r²SCAN+rVV10//rev-vdW-DF2 predicts that the reaction RhCl(CO)2* → Rh(CO)2* + Cl* on Si-terminated MnP-type RhSi(011) (axes b < a < c) precovered with 20.2 Rh per nm² (lateral cell area: 1.58 nm²) (remark: the same calculation in rev-vdW-DF2 missed its lab check on clean surfaces' barriers; the surface itself rearranges; an adsorbed state may be short-lived; it may split as it lands) has an activation energy (E_a) relative to the adsorbed reactant state of 0.01 eV. r²SCAN+rVV10//rev-vdW-DF2 gives CH3OH(ads) → CH3O(ads) + H(ads) on Mo(110) at a Cl precoverage of 5.3 nm⁻² (lateral cell area: 1.12 nm²) (remark: the same calculation in rev-vdW-DF2 missed its lab check on clean surfaces' barriers; the layer rearranges into a higher form than its reference, and a lower one may exist) an activation energy (E_a) relative to the adsorbed reactant state of 0.49 eV, a reverse barrier referenced to the products adsorbed separately of 1.87 eV and a change in apparent activation energy relative to the clean surface, both measured from the gas phase of 0.42 eV. r²SCAN+rVV10//rev-vdW-DF2 gives the reaction CH3CH2CH2CH3* → CH3CH2CH2CH2* + H* on Al/Cu-terminated η2-CuAl(001) (axes b < c < a) (remark: the same calculation in rev-vdW-DF2 missed its lab check) an activation energy (E_a) relative to the adsorbed reactant state of 1.44 eV and a transition-state energy relative to the gas-phase reactant of 1.04 eV. RPBE//rev-vdW-DF2 predicts that Rh(CH2CHCH2)(CO)2* → Rh(CO)2* + CH2CHCH2* on Rh(211) precovered with 11.2 H atoms/nm² (lateral cell area: 1.07 nm²) has an activation energy (E_a) relative to the adsorbed reactant state of 0.24 eV and a transition-state energy relative to the gas-phase reactant of -0.89 eV. optB88-vdW//rev-vdW-DF2 gives Si2Cl6(ad) → SiCl2SiCl3(ad) + Cl(ad) on Ni-terminated δ-Ni2Si(100) (axis lengths b < a < c) with Ni precoverage 22.9 nm⁻² (lateral cell area: 1.05 nm²) (remark: the same calculation in rev-vdW-DF2 missed its lab check on clean surfaces' barriers; the saddle is mainly another motion than the bond's breaking) an activation energy (E_a) relative to the adsorbed reactant state of 0.05 eV and a transition-state energy relative to the gas-phase reactant of -1.26 eV. r²SCAN+rVV10//rev-vdW-DF2 predicts that the Si2H6* → 2 SiH3* reaction on silicon-terminated tetragonal MoSi2(112) precovered with 19.4 molybdenum atoms per nm² (lateral cell area: 1.24 nm²) (remark: the same calculation in rev-vdW-DF2 missed its lab check on clean surfaces' barriers; the surface itself rearranges; the layer rearranges into a lower form than its reference; an adsorbed state may be short-lived; it may split as it lands; the path may rise further; only an estimate, as no saddle converged; further bonds break past the saddle) has an activation energy (E_a) relative to the adsorbed reactant state of 0.12 eV. optB88-vdW//rev-vdW-DF2 gives the reaction IrCl* → Ir* + Cl* on Al/Ir-terminated IrAl(110) precovered with 6.8 Al(CH3) per nm² (lateral cell area: 1.02 nm²) (remark: the same calculation in rev-vdW-DF2 missed its lab check on clean surfaces' barriers; only an estimate, as no saddle converged) an activation energy (E_a) relative to the adsorbed reactant state of 1.91 eV and a change in apparent activation energy relative to the clean surface, both measured from the gas phase of -0.65 eV. optB88-vdW//rev-vdW-DF2 predicts that the surface reaction Cu(hfac)(cod)* -> Cu(cyclo[CH2CH2CHCHCH2CHCHCH])(hfac)* + H* over the Al-terminated (001) surface of θ-phase CuAl2 precovered with 3.8 CH3 per nm² (1.83 nm² cell, cod: 1,5-cyclooctadiene, hfac: hexafluoroacetylacetonate) (remark: the same calculation in rev-vdW-DF2 missed its lab check on clean surfaces' barriers; the surface itself rearranges; a bond is so stretched that an adsorbate may be little more than its pieces; an adsorbed state may be short-lived; it may split as it lands; the search may have missed a lower arrangement of the layer) has an activation energy (E_a) relative to the adsorbed reactant state of 1.76 eV. r²SCAN+rVV10//rev-vdW-DF2 predicts that the reaction H2O2* → 2 OH* on Ir(111) precovered with 1.9 hfac per nm² (1.61 nm² cell, hfac: hexafluoroacetylacetonate) (remark: the same calculation in rev-vdW-DF2 missed its lab check on clean surfaces' barriers; an adsorbed state may be short-lived; the saddle has no imaginary mode on a rigid slab; the saddle is mainly another motion than the bond's breaking; the top lies below the separated reactants or products) has an activation energy (E_a) relative to the adsorbed reactant state of -0.01 eV. r²SCAN+rVV10//rev-vdW-DF2 gives the elementary step SiH2I2* → SiHI2* + H* on CoSi2(111) (Si termination) with 1,4-diisopropyl-1,4-diazabutadiene pre-adsorbed at 0.7 per nm² (1.49 nm² cell, iPr-dad: 1,4-diisopropyl-1,4-diazabutadiene) (remark: the same calculation in rev-vdW-DF2 missed its lab check on clean surfaces' barriers; the saddle is mainly another motion than the bond's breaking) an activation energy (E_a) relative to the adsorbed reactant state of 0.27 eV, a reverse barrier referenced to the products adsorbed separately of 1.88 eV and a transition-state energy relative to the gas-phase reactant of -0.38 eV. RPBE//rev-vdW-DF2 gives the reaction HCN* → CN* + H* on Al-terminated NiAl(100) an activation energy (E_a) relative to the adsorbed reactant state of 1.18 eV and a transition-state energy relative to the gas-phase reactant of -0.54 eV. RPBE//rev-vdW-DF2 gives the reaction Al(CH3)2Cl* → Al(CH3)Cl* + CH3* on Al-terminated RuAl(100) precovered with 2.5 (EtCp) per nm² (lateral cell area: 1.61 nm²) (remark: the barrier may be too high, as the path starts above the reactants' lowest state; the saddle has no imaginary mode on a rigid slab; the layer rearranges into a higher form than its reference, and a lower one may exist; the search may have missed a lower arrangement of the layer; the reactant is unbound in this method, so this means little) an activation energy (E_a) relative to the adsorbed reactant state of 1.08 eV. r²SCAN+rVV10//rev-vdW-DF2 predicts that the reaction TiCp2* → Ti(cyclo[CCHCHCHCH])(Cp)* + H* on Si-terminated TiSi(210) (axes b < c < a) (remark: the same calculation in rev-vdW-DF2 missed its lab check; the surface itself rearranges) has an activation energy (E_a) relative to the adsorbed reactant state of 0.57 eV. optB88-vdW//rev-vdW-DF2 gives the reaction TiCpCl3* → TiCpCl2* + Cl* on Si/Ti-terminated C54-TiSi2(131) (axes a < b < c) (remark: the same calculation in rev-vdW-DF2 missed its lab check; the barrier may be too low, as DFT didn't follow the whole path; it probably has a faster way to split) an activation energy (E_a) relative to the adsorbed reactant state of 0.03 eV and a transition-state energy relative to the gas-phase reactant of -2.83 eV. optB88-vdW//rev-vdW-DF2 predicts that the reaction Si2H6* → 2 SiH3* on Si-terminated tetragonal WSi2(112) precovered with 4.0 N(CH3)2 per nm² (lateral cell area: 1.24 nm²) (remark: the same calculation in rev-vdW-DF2 missed its lab check on clean surfaces' barriers; DFT didn't follow the whole path) has an activation energy (E_a) relative to the adsorbed reactant state of 1.32 eV, a reverse barrier referenced to the products adsorbed separately of 1.93 eV, a transition-state energy relative to the gas-phase reactant of 0.86 eV and a change in apparent activation energy relative to the clean surface, both measured from the gas phase of 0.66 eV. optB88-vdW//rev-vdW-DF2 gives the reaction CH3CH2I* → C2H5* + I* on Ru(0001) precovered with 4.9 I per nm² (1.02 nm² cell) (remark: the same calculation in rev-vdW-DF2 missed its lab check on clean surfaces' barriers; further bonds break past the saddle) an activation energy (E_a) relative to the adsorbed reactant state of 0.25 eV, a reverse barrier referenced to the products adsorbed separately of 0.85 eV and a change in apparent activation energy relative to the clean surface, both measured from the gas phase of 0.78 eV. r²SCAN+rVV10//rev-vdW-DF2 predicts that the reaction Sc(Me-amd)Cp2* → ScCp2* + Me-amd* on Al/Sc-terminated Al3Sc(111) precovered with 2.5 CH3CH(CH2)CH3 per nm² (2.03 nm² cell, Me-amd: N,N'-dimethylacetamidinate) (remark: the same calculation in rev-vdW-DF2 missed its lab check on clean surfaces' barriers; the barrier may be far too high, as the path may not begin at the reactant's lowest pose) has an activation energy (E_a) relative to the adsorbed reactant state of 2.44 eV and a transition-state energy relative to the gas-phase reactant of 1.07 eV. optB88-vdW//rev-vdW-DF2 predicts that the reaction Al(C2H5)2(acac)* → Al(C2H5)(acac)* + C2H5* on Al-terminated Ni2Al3(10-11) (acac: acetylacetonate) (remark: the same calculation in rev-vdW-DF2 missed its lab check) has an activation energy (E_a) relative to the adsorbed reactant state of 0.34 eV and a transition-state energy relative to the gas-phase reactant of -2.58 eV. r²SCAN+rVV10//rev-vdW-DF2 predicts that the reaction [CH3][N]1[SiH]2[N]([CH3])[C]12[CH3]* → cyclo[C(CH3)N(CH3)SiHN(CH3)]* on Ni(111) (remark: the same calculation in rev-vdW-DF2 missed its lab check; it probably has a faster way to split; further bonds break past the saddle; the top lies below the separated reactants or products) has an activation energy (E_a) relative to the adsorbed reactant state of 0.57 eV and a transition-state energy relative to the gas-phase reactant of -3.33 eV. rev-vdW-DF2 gives Si2Cl6(ads) → 2 SiCl3(ads) on NbSi2(10-12) (Si-terminated) with a preadsorbed Si coverage of 3.9 nm⁻² (lateral cell area: 1.53 nm²) (remark: this method missed its lab check on clean surfaces' barriers; the search may have missed a lower arrangement of the layer; DFT didn't follow the whole path) an activation energy (E_a) relative to the adsorbed reactant state of 0.39 eV and a transition-state energy relative to the gas-phase reactant of -0.23 eV. r²SCAN+rVV10//rev-vdW-DF2 predicts that SiClOCH3* dissociation to SiOCH3* + Cl* over Si-terminated HfSi(210) (lattice constants b < c < a) (remark: the same calculation in rev-vdW-DF2 missed its lab check) has an activation energy (E_a) relative to the adsorbed reactant state of 0.14 eV. RPBE//rev-vdW-DF2 gives Ir(CH2CCH2)* dissociation to Ir* + CH2CCH2* on the Si-terminated (011) surface of IrSi, axes ordered b < a < c, with a precoverage of 16.5 Si per nm² (lateral cell area: 1.57 nm²) (remark: the surface itself rearranges; the barrier may be too low, as DFT didn't follow the whole path) an activation energy (E_a) relative to the adsorbed reactant state of 0.66 eV, a reverse barrier referenced to the products adsorbed separately of 1.90 eV and a change in apparent activation energy relative to the clean surface, both measured from the gas phase of -1.66 eV. rev-vdW-DF2 gives the elementary step cyclo[C(CHO)CHCHCHCH]* → cyclo[C(CO)CHCHCHCH]* + H* on the Pt(111) surface (remark: this method missed its lab check) an activation energy (E_a) relative to the adsorbed reactant state of 0.53 eV. optB88-vdW//rev-vdW-DF2 gives Si3H8* → SiH3SiH2SiH2* + H* on Cl-precovered, Si-terminated Mo3Si(110) (8.9 Cl/nm²) (lateral cell area: 1.35 nm²) (remark: the same calculation in rev-vdW-DF2 missed its lab check on clean surfaces' barriers; the barrier may be too high, as the path starts above the reactants' lowest state; the saddle has no imaginary mode on a rigid slab; the layer rearranges into a higher form than its reference, and a lower one may exist; the barrier may be too low, as DFT didn't follow the whole path) an activation energy (E_a) relative to the adsorbed reactant state of 1.73 eV and a transition-state energy relative to the gas-phase reactant of 1.24 eV.